compound  theory  formation energy from the elements [eV/atom]  expt.
ilmenite TiFeO3  PBE+U  -2.72  formation enthalpy -2.5538 eV/atom (ilmenite, 298 K)